First-principles data

According to rev-vdW-DF2, the reaction Si2Cl6* → SiCl2SiCl3* + Cl* on Co/Si-terminated CoSi2(110) (remark: DFT didn't follow the whole path) has a TS Cl···Si distance (bond cleavage) of 2.17 angstrom, an imaginary frequency of the transition state (magnitude, rigid slab) of 31 cm^-1, a transition-state net Bader charge of the adsorbate of -0.30 e and a ZPE(TS) − ZPE(reactant state) of -0.02 eV.

According to rev-vdW-DF2, the reaction SiHCl3* → SiHCl2* + Cl* on Si-terminated MnP-type RhSi(011) (axes b < a < c) precovered with 10.1 F per nm² (supercell area of 1.58 nm²) (remark: the layer has a lower arrangement that the search missed; the surface itself rearranges; counts from the reactant's rearranged layer; the top may be too high, as its layer is in a higher form than the reactant's; may include a further rebuilding of the surface) has a TS Cl···Si distance (bond cleavage) of 2.52 angstrom, an imaginary frequency of the transition state (magnitude, rigid slab) of 154 cm^-1, a transition-state net Bader charge of the adsorbate of -0.18 e and a ZPE(TS) − ZPE(reactant state) of -0.03 eV.

According to rev-vdW-DF2, SiCl4(ads) → SiCl3(ads) + Cl(ads) on NbSi2(10-12) (Si termination, Si precoverage 13.7 nm⁻²) (supercell area of 1.53 nm²) (remark: the layer has a lower arrangement that the search missed) has a TS Cl···Si distance (bond cleavage) of 2.24 angstrom, an imaginary frequency of the transition state (magnitude, rigid slab) of 37 cm^-1, a transition-state net Bader charge of the adsorbate of -0.49 e and a ZPE(TS) − ZPE(reactant state) of -0.03 eV.